DFT results

compound & space group & system & method & remark & result \\
\hline
cassiterite (SnO2) & - & Cd_Sn center, charge +1, spin 3/2, about C1 symmetry, nucleus: Sn with 6 O at 2.01 to 2.11 Å, 2.11 Å from the atom with the most spin, mean of 2 alike & DD-PBE0 on HSE06 geometries & - & spin density integrated over the atom's Voronoi cell -0.007 electrons \\
second intermediate in the aqueous cleavage of the Si-N bond of Si(OSiH3)2(NH2)-NHSiH3 (a cluster model of silicon oxynitride) by H3PO4 with H3O⁺ & - & 3 further explicit waters, etchant at 1 mol/L, its parts already together, associative path; at this point: adduct & B3LYP-D4/C-PCM & - & Si(central)–N(leaving) bond length 1.981 Å \\
zinc blende Si0.5Ge0.5 & F-43m, cubic & P_Ge-P_Si associate, an ordered alloy, charge +1, spin 1/2, about C3v symmetry, nucleus: Ge with 4 Si at 2.40 Å, 6.19 Å from the atom with the most spin, mean of 3 alike & PBEsol on HSE06 geometries & rough, as it's sensitive to the k-mesh; the isotropic part lacks core polarization & ⁷³Ge Fermi contact hyperfine interaction -9.53 MHz; b(⁷³Ge) (hyperfine tensor with A∥ = a + 2b) -0.60 MHz \\
ZrSiO4 & I41/amd, tetragonal & Au_i center & DD-RSH-CAM & a lower state may be missing; the guest may have taken a host atom's site; spin-orbit coupling matters here, and is left out; the carriers may be the host's own; less sure for a partly filled d or f shell; this method missed its lab check & transition level ε(+/−) measured from the VBM 5.50 eV; transition level ε(+/−) measured down from the CBM 2.49 eV \\
niobium silicide NbSi2 & P6222, hexagonal & Nb vacancy diffusion, host-atom diffusion & RPBE on r2SCAN geometries & not checked against measurements; an upper bound; activation energies built on it missed their lab check & Em along [001] 4.50 eV; upper bound on the barrier to 3D long-range migration, Em 4.73 eV \\
4H-SiC & P63mc & Al on Si's site next to Mg on Si's site, 4H polytype, charge -1, spin 1, on the hexagonal site of Si and the quasi-cubic site of Si, about Cs symmetry, nucleus: Al with 4 C at 1.96 to 1.99 Å, part of the defect, 1.96 Å from the atom with the most spin & r2SCAN on HSE06 geometries & the isotropic part lacks core polarization & ²⁷Al isotropic hyperfine coupling constant -12.8 MHz; ²⁷Al anisotropic hyperfine constant b (A∥ = a + 2b) 1.50 MHz \\
indium gallium oxide (amorphous, 1 In per 2 Ga) & - & O atom (bonded to 3 Ga; 2.95 Å from the defect) at interstitial H (charge -1; as a hydroxyl; nearest metals Ga at 2.4 Å, Ga at 2.6 Å, In at 2.7 Å, Ga at 2.9 Å and In at 2.9 Å) & HSE06 on r2SCAN geometries & such values missed their lab check; a learned potential made the glass; metals trap two of the electrons, and in HSE06 such forms are almost never as stable as charge +1; includes a lasting rearrangement of the glass & NQCC C_Q for ¹⁷O 5.36 MHz \\
diamond cubic Si & - & In_Si-Pt_Si associate, ground-state configuration in each charge state & DD-r2SCAN & the spin is unsure & Ω_rel for q = -1 with EF at the valence-band maximum 9.2 Å3; ΔV_rel (q = -1, EF = EC) 12.0 Å3; minimum dE_f/dε over defect orientations for biaxial tensile strain in the (001) plane, q = -1, EF at the VBM -149 meV/%; biaxial strain coefficient of the defect formation energy ((001) plane, tensile positive), highest value over all orientations, charge state -1, Fermi energy at the valence-band edge -34 meV/%; strain sensitivity of the defect formation energy under [110] uniaxial tensile stress, signed minimum over orientations (q = -1, Fermi level at VBM) -169 meV/%; maximum strain derivative of the defect formation energy over orientations, uniaxial tension along [110], charge state -1, Fermi level at the VBM 29 meV/% \\
low quartz (SiO2) & - & Al_Si-Zr_Si associate, net spin moment: 1 μB for charge 0, 0 μB for charge -1 & HSE06 & the pair isn't bound at some charges; such barriers missed their lab check, and real ones can be far lower & Marcus barrier height for hole trapping at the defect with charge -1 0.02 eV \\
Zr-site Pd in amorphous Ni50Zr50 & - & mean value over the sites sampled & r2SCAN & not checked against measurements; a learned potential made the glass; only 2 sites gave a value & substitutional formation energy referenced to bulk Pd and bulk Zr -0.53 eV \\
antiparallel bilayer of H-WTe2 on ZrS2 in AbC BaB stacking & - & anion positions in capital letters, lowest plane first, strained to remove the lattice mismatch & rev-vdW-DF2 & not checked against measurements; rough, as the gap is nearly or fully closed & valence-band maximum (VBM) vs. vacuum above the slab -4.974 eV; conduction band edge with respect to the vacuum level above the slab -5.136 eV \\
interstitial O near the interface of amorphous Al2O3 on amorphous InGaZnO4 & - & 1.5 Å into the amorphous InGaZnO4 from interface 2, bonded to 1 Al + 1 O at charge 0, bonded to 1 Al + 2 In at charge -2 & HSE06 & one site in one model; a metastable level; the glass itself may hold the carrier; not converged with the cell's size; this method missed its lab check; includes rebonding & mass-weighted distortion ΔQ (0/-1) 15.0 amu^½ Å \\
polar Pca2₁ HfO2 containing Ca on 6.25% of cation sites together with compensating O-site vacancies on 3.12% of O sites & - & (001) film, εxx = εyy = +2%, single SQS cell (Hf30Ca2O62), lowest unconstrained switching pathway found, 32 f.u. switched & r2SCAN+rVV10 & not checked against measurements; the path passes a structure below both polar states; its saddle is one of uniform reversal & ferroelectric switching barrier 32.0 meV per formula unit \\
first transition state in the aqueous cleavage of the Si-N bond of SiCl(OH)2-NHSiH3 (a cluster model of nitride with leftover Cl) by HF2⁻ with NH4⁺ & - & 3 further explicit waters, etchant at 1 mol/L, its parts already together, associative path; at this point: Si-F forms and H transfer & ωB97M-V/SMD//B3LYP-D4 & - & bond order (Wiberg) of the Si–N linkage to the departing fragment 0.81; IAO partial charge of the central Si 1.72 e; IAO charge q(N) of the leaving atom -1.19 e; Si-F Wiberg bond order (forming bond) 0.13 \\
amorphous In-Ga-Zn oxide (In:Ga:Zn = 5:1:6) & - & O atom (bonded to 1 In, 1 Ga and 2 Zn; 3.66 Å from the defect) at interstitial H (charge -1; as H on metal; nearest metals Zn at 1.7 Å, In at 1.9 Å, Zn at 2.2 Å, Zn at 3.3 Å and Zn at 3.3 Å) & LAK on r2SCAN geometries & such values missed their lab check; a learned potential made the glass; usually not the lowest form at this charge & NQCC C_Q for ¹⁷O -3.33 MHz \\
amorphous InGaZnO4 & - & O atom (of those within 4 Å) whose 1s level changes most at an O vacancy (charge +2) & HSE06 ΔSCF on r2SCAN geometries & not checked against measurements; a learned potential made the glass; some sites include a lasting rearrangement of the glass & 1σ width of the O 1s core-level shift (CLS) distribution for 71 sites 0.40 eV \\
CH3CH(CH3)OH* dissociation to CH3C(CH3)OH* + H* on CH2CHCH2/Ru(0001) with 2.9 CH2CHCH2 species/nm² & - & surface cell area 1.02 nm² & harmonic transition-state theory on rev-vdW-DF2 & this method missed its lab check on clean surfaces' barriers; may be too fast, as any rise to the separated fragments isn't counted & log₁₀ of the forward rate constant kf (s⁻¹) at 200 °C 3.3; log₁₀ of the forward rate constant kf (s⁻¹) at 300 °C 4.9; log₁₀ of the forward rate constant kf (s⁻¹) at 400 °C 6.0 \\
tungsten carbide WC & P-6m2, hexagonal & WC-type, [0001] tension under a constant hydrostatic pressure of 4 GPa, other stress components relaxed, stress and strain relative to the hydrostatic state & r2SCAN & past the first instability in r2SCAN & true stress at 15% elongation 96.3 GPa; true stress at 17.5% elongation 104.4 GPa; true stress at 20% elongation 110.0 GPa; true stress at 22.5% elongation 113.3 GPa; true stress at 25% elongation 114.9 GPa; true stress at 27.5% elongation 115.5 GPa \\
amorphous form of Ga2O3 & - & O atom (bonded to 3 Ga; 3.83 Å from the defect) at interstitial H (charge -1; as a hydroxyl; nearest metals Ga at 2.4 Å, Ga at 2.4 Å, Ga at 2.5 Å, Ga at 3.0 Å and Ga at 3.2 Å) & LAK on r2SCAN geometries & such values missed their lab check; a learned potential made the glass; metals trap two of the electrons & NQCC C_Q for ¹⁷O 5.87 MHz \\
the reaction Sc(Me-amd)Cp2* → Sc(Me-amd)(Cp)* + (Cp)* on Al/Sc-terminated Al3Sc(111) precovered with 2.0 (Cp) per nm² & - & 2.03 nm² cell, Me-amd: N,N'-dimethylacetamidinate & harmonic transition-state theory on rev-vdW-DF2 & this method missed its lab check on clean surfaces' barriers; the path may rise further; any barrier to entering the layer is left out; only an estimate, as no saddle converged; may be too fast, as any rise to the separated fragments isn't counted & base-10 logarithm of the reaction probability per incident gas molecule at 300 °C, if not blocked by the layer -4.2 \\
Zn0.67Mg0.33O in the flat-layer P6_3/mmc-type hexagonal structure (planarity imposed), cation sites 4.17% occupied by Sn and 4.17% vacant for charge neutrality & - & stress-free, Zn28Mg16Sn2O48 SQS supercell, one configuration & r2SCAN+rVV10 & - & average volume per cation 22.45 Å3; c-to-a ratio 1.264 \\
hexagonal GaN & - & Zn_Ga-F_i associate, charge 0, atom: N with 1 F at 1.53 Å and 3 Ga at 1.94 to 2.00 Å, 1.5 Å from the defect & r2SCAN ΔSCF & such values missed their lab check; less sure, as charge may have moved towards the hole & ΔEB(N 1s) relative to the perfect crystal 1.84 eV; final-state term of the N 1s CLS (referenced to the defect-free bulk) -0.16 eV \\
ZB InP & - & W_In center, net spin moment: 2 μB for charge +1, 1 μB for charge 0 & DD-r2SCAN & such barriers missed their lab check, and real ones can be far lower & Marcus electron-capture barrier, q = +1 0.05 eV \\
w-AlN & - & Zr_Al-N_i associate, charge 0, Cs symmetry, local vibrational mode: the only one & r2SCAN & - & modal KE fraction (N neighbor, 1.48 Å from defect N) 0.46; fraction of the mode's kinetic energy localized on the defect's N atom 0.45; squared amplitude of the normalised mass-weighted eigenvector on one Al atom at a distance of 1.78 Å from the defect N 0.03; vibration angle of the defect's N atom with respect to the c-axis 77 ° \\